Computed values

non-crystalline Ga-Zn oxide of metal composition Ga:Zn = 1:1, O atom (bonded to 1 Ga and 3 Zn; 2.39 Å from the defect) at an O vacancy (charge +2; the missing O was bonded to 2 Ga and 1 Zn; nearest metals Ga at 1.9 Å, Ga at 2.0 Å, Zn at 2.2 Å, Zn at 3.1 Å and Ga at 3.2 Å) / r2SCAN (remark: not checked against measurements; a learned potential made the glass; without the cell's charged background, about 0.2 eV higher per unit of positive charge; with the core hole its sign may differ) / initial-state O 1s core-level binding energy shift relative to the O average in the defect-free film 0.45 eV / initial-state ΔBE(O 1s) vs. the same atom without the defect 0.65 eV